Calculated properties

Calculations on K6B2Sb2AsP in P1 with PBEsol+D3(BJ) (remark: doubtful: it includes the strain energy of another functional's geometry) yield an energy of mixing ΔE_mix (reference states: K6B2AsP3 and K6B2Sb3As, both in space group P1) of -0.647 meV per atom.